Relaxed structures from a DFT study of interstitial O near the interface of amorphous HfO2 on amorphous InGaZnO4

They can include metastable forms and reference structures, such as a clean host or a free molecule. Learned potentials proposed many of the starting structures, and made any amorphous part.

A periodic cell (Ga40Hf80In40O321Zn40, charge -1, net moment 1 μB), relaxed in HSE06:
521
Lattice="11 11 0 -11 11 0 0 0 26.3517" pbc="T T T"
O -4.945 8.433 0.106
O -3.129 12.061 0.058
O 7.88 12.109 0.076
O 6.03 8.41 0.176
In 1.726 9.32 0.248
In -9.299 9.353 0.273
O 4.392 5.718 0.425
O 4.344 16.77 0.431
O -5.825 11.107 0.479
O 5.179 11.088 0.484
Ga 0.848 4.323 0.701
O -7.569 8.32 0.663
O 3.436 8.286 0.664
Ga 0.86 15.356 0.713
In -1.398 2.073 0.916
O -0.619 5.597 0.858
In -1.484 13.184 0.88
O -0.581 16.65 0.898
Zn -5.779 13.046 0.995
Zn 5.21 13.036 1.01
O 0.133 19.012 1.012
O 0.189 7.966 1.129
O -3.336 9.794 1.519
Zn -4.041 7.484 1.573
Zn 6.951 7.492 1.638
O 7.542 9.817 1.594
O -3.818 5.42 1.659
O -3.815 16.436 1.681
In -6.166 9.583 1.813
In 4.86 9.572 1.845
In -1.303 9.529 1.861
O -10.274 10.315 1.888
O 0.73 10.293 1.854
In -9.109 12.041 1.932
In 1.86 12.046 1.907
In -1.359 20.545 1.876
O 0.735 2.827 1.976
O 1.837 5.362 1.965
O 0.759 13.856 1.988
O 1.843 16.372 1.979
Zn -3.735 11.607 2.059
Zn 7.244 11.635 2.103
Ga -2.003 5.504 2.196
In 3.63 6.616 2.158
O -7.357 13.163 2.215
O 3.624 13.154 2.212
Ga -1.994 16.531 2.186
In 3.59 17.641 2.194
O -2.237 7.437 2.309
Ga 0.571 17.768 2.333
O -2.247 18.469 2.349
O -4.408 13.435 2.372
O 6.572 13.434 2.411
Ga 0.65 6.762 2.464
O -1.776 3.668 2.633
O -1.772 14.689 2.612
O -1.768 11.924 2.673
O 9.239 11.877 2.679
O 5.319 7.744 2.814
O -5.665 7.756 2.767
O -7.802 10.442 2.847
O 3.193 10.446 2.812
Zn 2.952 3.801 2.896
Zn 2.933 14.798 2.885
Zn -4.818 15.237 2.887
Zn 6.168 15.245 2.879
O 1.904 18.829 3.041
O 1.982 7.822 3.115
O -5.145 10.853 3.396
O 5.813 10.865 3.445
O 4.498 4.908 3.475
O 4.49 15.911 3.467
O -0.542 5.924 3.621
Ga -9.402 9.607 3.557
Ga 1.64 9.616 3.566
O -0.55 16.946 3.614
Zn -6.763 11.938 3.715
Zn 4.201 11.945 3.72
In 0.089 3.842 3.781
Zn -2.847 13.471 3.817
In 0.093 14.881 3.777
O -0.738 9.295 3.924
Zn 8.134 13.484 3.858
O -0.735 20.304 3.932
O -9.795 11.631 4.115
O 1.212 11.592 4.1
O -3.365 5.979 4.533
In -1.914 7.59 4.505
In -1.908 18.591 4.52
O 1.977 4.01 4.576
In -0.819 11.376 4.582
In 10.176 11.37 4.601
O 1.983 15.008 4.586
O -3.373 16.989 4.56
In -5.236 7.177 4.723
In 5.762 7.167 4.764
Ga -4.163 10.37 4.845
Ga 6.821 10.369 4.865
O 3.646 17.857 4.926
O 3.657 6.829 4.994
O -3.744 8.634 4.981
O 7.253 8.637 5.005
O -4.201 14.251 5.054
O 6.773 14.26 5.084
O -0.816 2.652 5.194
O -0.789 13.652 5.18
O -2.824 11.642 5.253
O 8.162 11.655 5.254
O -8.977 9.422 5.413
O 2.045 9.423 5.43
O -7.258 12.704 5.409
O 3.725 12.687 5.427
In 3.608 15.857 5.536
In 3.608 4.829 5.556
Ga -3.768 4.821 5.904
Ga -3.757 15.803 5.906
Ga -8.022 8.029 6.124
In -8.994 11.619 6.082
In 2.003 11.604 6.093
Zn -5.556 13.148 6.06
Zn 5.421 13.145 6.082
Ga 2.981 8.022 6.158
O -5.39 5.633 6.299
O -5.032 11.077 6.327
O -5.385 16.585 6.331
O 5.97 11.077 6.358
O -1.107 7.493 6.454
O -0.055 10.741 6.495
O -1.103 18.495 6.467
O -0.056 21.742 6.504
O -6.277 8.477 6.719
O 4.729 8.47 6.75
Zn 0.355 8.792 6.753
Zn 0.361 19.791 6.75
Ga -0.381 3.048 6.94
Ga -0.368 14.045 6.929
Ga -3.264 11.965 7.088
Ga 7.723 11.967 7.097
O 0.046 4.761 7.437
O -2.698 4.9 7.41
O 1.786 7.437 7.405
O 0.059 15.756 7.432
O -2.684 15.89 7.41
O 1.801 18.429 7.381
Ga -6.142 10.146 7.465
Ga 4.859 10.141 7.492
O 0.987 1.922 7.594
O 3.258 4.508 7.576
Ga -1.261 6.091 7.585
O 0.989 12.914 7.603
O 3.284 15.52 7.56
Ga -1.25 17.084 7.586
Zn -5.47 6.977 7.725
Zn 5.539 6.956 7.734
O -7.887 10.703 7.689
O 3.114 10.699 7.709
O -4.53 13.23 7.714
O 6.459 13.232 7.73
O -1.818 2.167 7.772
O -1.809 13.165 7.761
Zn 1.717 5.614 8.101
O -2.557 10.595 8.095
O 8.438 10.595 8.098
Zn 1.731 16.611 8.086
In -0.616 11.384 8.434
In 10.38 11.381 8.436
O -3.836 7.293 8.692
O 7.166 7.286 8.703
O 0.571 9.535 8.844
O 0.574 20.527 8.836
In -3.211 3.454 8.932
In -3.204 14.45 8.928
O -5.275 10.405 9.036
Zn 2.021 2.267 9.149
O 5.727 10.402 9.062
Ga -8.648 9.993 9.246
Zn 2.021 13.26 9.16
Ga 4.189 4.535 9.254
O 4.493 6.431 9.267
O -0.777 6.666 9.331
In -3.462 9.198 9.275
In 7.54 9.192 9.279
Ga 2.351 9.99 9.262
Ga 4.191 15.537 9.251
O 4.496 17.438 9.261
O -0.769 17.659 9.331
Zn -5.5 12.389 9.446
Zn 5.498 12.391 9.458
O -7.072 13.686 9.542
O 3.924 13.688 9.546
O -7.391 8.902 10.005
O 3.611 8.9 10.019
O -4.903 15.48 9.997
O 6.094 15.484 9.997
O 2.379 5.399 10.114
Ga -0.122 8.323 10.067
O 2.387 16.395 10.108
Ga -0.119 19.318 10.062
O -8.861 11.47 10.263
O 2.142 11.467 10.28
O -3.83 12.957 10.293
O 7.171 12.961 10.303
O -0.914 11.909 10.396
O 10.085 11.905 10.396
In -4.686 6.598 10.545
Ga 3.14 7.132 10.549
Ga 3.142 18.133 10.544
O -2.012 3.962 10.617
In 6.313 6.594 10.555
O -1.744 9.016 10.604
O -2.007 14.957 10.614
O -1.74 20.008 10.601
Ga -1.397 5.687 10.787
Ga -1.392 16.682 10.786
O 1.351 2.757 10.935
O 1.352 13.756 10.945
O 1.37 7.894 11.07
O -4.542 8.772 11.082
O 6.466 8.769 11.093
Ga -6.106 9.841 11.092
Ga 4.901 9.84 11.103
O 1.373 18.892 11.064
O -5.982 11.667 11.288
O 5.02 11.669 11.301
In -2.672 11.68 11.377
In 8.329 11.682 11.383
Ga 1.69 4.407 11.633
O -2.843 6.439 11.613
Zn -10.357 11.615 11.551
Zn 0.64 11.616 11.555
In -7.628 12.849 11.556
In 3.372 12.847 11.568
Ga 1.696 15.41 11.633
O -2.839 17.43 11.614
Zn -4.219 14.366 11.697
Zn 6.78 14.364 11.704
O -0.018 5.209 11.902
O -6.466 6.731 11.869
O 4.531 6.73 11.873
O -0.013 16.205 11.901
O 3.477 3.917 12.149
O 3.481 14.917 12.151
In -1.142 3.25 12.481
In -2.418 8.455 12.546
In -1.135 14.247 12.478
In -2.422 19.448 12.543
O 0.282 9.951 12.562
O 0.282 20.953 12.559
O -6.773 9.419 12.777
O 4.235 9.421 12.79
Ga 4.454 5.221 12.889
O -3.057 13.18 12.895
O 7.94 13.177 12.905
Ga 4.458 16.222 12.887
Ga 1.043 19.327 12.949
Ga 1.044 8.327 12.957
O -2.938 10.511 13.009
O 8.082 10.509 13.017
O -4.824 15.531 13.147
O -0.22 1.573 13.183
O -0.213 12.572 13.19
O 6.18 15.533 13.15
O -8.367 12.027 13.303
O 2.643 12.027 13.323
O 2 6.705 13.449
O -0.62 7.488 13.354
O 2.002 17.703 13.434
O -0.619 18.488 13.352
Zn -5.473 8.278 13.483
Zn 5.526 8.274 13.502
O 1.158 3.923 13.584
O 1.165 14.925 13.591
Zn -3.255 5.806 13.722
Zn -3.248 16.798 13.718
O -3.772 7.646 13.834
O 7.227 7.636 13.831
O -1.617 4.62 13.991
Zn -0.687 10.733 13.968
Zn 10.295 10.733 13.957
O -1.608 15.614 13.99
Hf 0.223 5.733 14.128
Zn -7.731 10.336 14.135
Hf 0.224 16.735 14.128
Zn 3.275 10.333 14.153
Hf 1.436 2.128 14.461
Hf 1.441 13.134 14.469
Hf -3.562 11.975 14.627
Hf 7.438 11.975 14.64
O 4.257 5.524 14.714
O 1.848 8.863 14.738
O 4.257 16.52 14.712
O 1.851 19.866 14.722
O -5.33 13.268 15.081
O 5.671 13.264 15.087
Hf 2.993 18.154 15.247
Hf 2.986 7.148 15.265
O -6.274 8.215 15.316
O 4.714 8.216 15.33
O -2.015 10.896 15.378
O 8.987 10.9 15.39
Hf -5.331 15.246 15.407
Hf 5.665 15.242 15.41
O -10.317 11.328 15.508
O 0.683 11.322 15.514
O -3.658 5.2 15.676
O -4.893 10.837 15.716
O 6.106 10.835 15.729
O -2.549 13.359 15.719
O 8.453 13.363 15.727
O -3.65 16.191 15.665
O 1.648 5.668 15.823
O -8.11 13.631 15.829
O 1.649 16.687 15.809
O 0.105 2.805 15.923
O -0.794 6.019 15.912
O 2.888 13.623 15.85
O 0.109 13.792 15.933
O -0.792 17.011 15.915
O -7.641 10.755 16.038
O 3.366 10.745 16.061
Hf -1.808 4.276 16.195
Hf -1.805 15.273 16.199
Hf -6.463 12.269 16.525
Hf 4.543 12.266 16.54
Hf -0.975 1.164 16.586
Hf -0.985 12.163 16.577
Hf -9.674 9.738 16.703
Hf 1.323 9.742 16.721
Hf -5.132 9.037 16.762
Hf 5.846 9.039 16.785
O -3.455 8.057 16.928
O 7.523 8.059 16.914
O 2.407 7.86 17.133
O -0.183 8.266 17.133
O 2.431 18.868 17.11
O -0.168 19.254 17.11
O -5.605 15.293 17.341
O 5.391 15.262 17.34
Hf 0.6 6.414 17.446
Hf 0.619 17.408 17.443
Hf 1.776 3.368 17.461
Hf 1.774 14.339 17.489
O -0.117 4.338 17.654
O -0.106 15.333 17.651
O -0.502 10.607 17.81
O 10.494 10.591 17.802
O -5.875 7.403 17.897
O 5.107 7.405 17.912
O -2.685 4.605 17.959
O -5.14 12.477 18.039
O -2.685 15.616 17.958
Hf -1.942 8.762 18.143
O 5.864 12.455 18.056
Hf -1.939 19.751 18.109
Hf -4.233 6.099 18.163
O -7.517 13.296 18.246
Hf -4.247 17.104 18.167
O -1.664 1.945 18.312
O -8.723 10.261 18.334
O -1.648 12.98 18.303
O 3.488 13.274 18.266
O 2.272 10.261 18.354
O 2.103 5.158 18.547
O -5.871 9.92 18.494
O 5.119 9.911 18.536
O 2.117 16.137 18.539
O 1.046 1.984 18.609
O -3.022 10.411 18.553
O 7.973 10.388 18.569
O 1.051 12.963 18.655
Hf -7.418 8.494 18.99
Hf 3.551 8.5 19.018
O -2.866 7.187 19.206
Hf -5.774 14.216 19.162
Hf 5.241 14.193 19.165
O -2.849 18.183 19.173
Hf -1.161 3.733 19.3
O -0.404 6.154 19.316
Hf -1.165 14.781 19.31
O -0.402 17.119 19.316
Hf -1.307 11.413 19.647
O 1.703 18.742 19.628
O -5.137 5.275 19.698
O 1.671 7.776 19.692
Hf -4.672 11.261 19.742
Hf 9.677 11.364 19.662
Hf 2.576 11.837 19.692
Hf -8.437 11.851 19.66
O -5.135 16.282 19.713
Hf 6.33 11.224 19.779
O -0.978 19.942 19.922
O -1.009 8.998 19.969
O -4.153 13.514 20.177
O 6.862 13.488 20.191
Hf 1.375 5.769 20.371
O -6.436 12.278 20.356
O 4.575 12.27 20.381
Hf 1.389 16.766 20.363
O -2.346 4.751 20.527
O -10.421 11.169 20.541
O -2.352 15.786 20.541
O -6.717 7.586 20.638
O 4.262 7.588 20.645
O -7.975 9.915 20.581
O 3.007 9.921 20.618
O 0.543 11.174 20.617
O -1.265 2.15 20.743
O 0.417 4.031 20.71
O 0.441 15.029 20.71
O -1.275 13.196 20.757
O -6.818 14.832 20.8
O 4.193 14.825 20.796
Hf -1.739 6.661 20.914
O -2.879 11.177 20.914
Hf -1.733 17.706 20.908
Hf 0.802 9.125 21.04
O 8.12 11.095 20.951
Hf 0.873 20.129 20.967
O -4.993 9.924 21.421
O -8.725 12.999 21.368
O 2.29 13.006 21.382
O 5.987 9.922 21.475
Hf 4.668 5.737 21.616
Hf 4.675 16.722 21.594
Hf -3.47 3.564 21.75
O 0.159 7.027 21.744
Hf -3.492 14.589 21.747
O 0.19 18.048 21.707
O -3.173 18.809 21.793
Hf 0.389 2.225 21.884
O -3.056 7.829 21.87
Hf 0.399 13.243 21.871
O 2.536 5.923 21.985
O 2.552 16.93 21.975
Hf -6.793 9.229 22.241
O -4.488 5.228 22.284
Hf 4.189 9.227 22.261
Hf -6.879 13.334 22.32
Hf 4.134 13.339 22.331
O -4.486 16.246 22.316
Hf -3.079 9.784 22.384
O -0.766 20.741 22.366
Hf 7.902 9.71 22.455
O 2.076 8.687 22.601
O -0.919 9.569 22.577
O 2.116 19.686 22.555
O -2.06 5.614 22.847
O -6.951 11.226 22.831
O 4.033 11.237 22.85
O -2.029 16.663 22.842
O -4.849 13.438 22.878
O 6.173 13.453 22.897
O -5.903 7.398 23.074
O 4.995 7.366 23.068
O -2.243 2.864 23.201
O 4.141 4.29 23.222
O 4.151 15.292 23.213
O -2.323 13.949 23.264
O 0.575 0.822 23.45
Hf 1.543 17.983 23.426
O 0.421 3.4 23.52
Hf 1.551 6.962 23.451
O 0.608 11.829 23.456
O 0.386 14.401 23.518
Hf -3.757 6.743 23.564
Hf -3.7 17.767 23.564
O -1.631 19.484 23.821
O -2.489 11.13 24.008
O 8.467 11.099 24.017
O -3.757 8.79 24.098
O 6.939 8.798 24.145
Hf -1.297 4.411 24.31
O -7.765 13.095 24.279
O 3.239 13.126 24.294
Hf -0.603 10.435 24.379
Hf 10.357 10.357 24.368
Hf -1.32 15.458 24.359
O -7.022 9.278 24.485
O 3.946 9.289 24.507
Hf 7.358 12.984 24.549
O 0.098 6.026 24.577
O -4.888 11.329 24.584
O 6.084 11.39 24.62
Hf -3.705 13.014 24.579
O 0.105 17.057 24.566
O 2.961 6.36 24.721
O 2.96 17.363 24.676
O -5.118 5.88 24.893
O 0.62 8.645 24.898
Hf -6.883 11.242 24.866
Hf 4.097 11.261 24.873
O -5.082 16.897 24.875
O 0.704 19.728 24.886
Hf 1.189 2.031 24.996
Hf 1.183 13.089 24.999
Hf 3.974 4.384 25.183
O -2.506 6.415 25.235
Hf 3.975 15.391 25.178
Hf -6.428 7.448 25.322
Hf 4.617 7.465 25.283
O -2.507 17.27 25.276
O -2.812 3.662 25.484
O -2.763 14.588 25.633
O -5.456 14.095 25.729
Hf -0.904 18.427 25.67
Hf -0.836 7.283 25.844
Hf -3.72 10.039 25.78
Hf 7.197 10.063 25.833
O 5.514 14.136 25.794
O -0.202 0.758 25.906
O -0.297 3.304 25.926
O -1.692 9.261 25.887
O -0.225 11.837 25.917
O -0.271 14.367 25.925
O 2.233 3.695 25.988
O 2.24 14.711 25.997
O 9.248 9.388 26.076
O -8.613 11.407 26.141
O 2.358 11.391 26.127
Zn -4.197 4.796 26.225
Zn -4.141 15.851 26.219
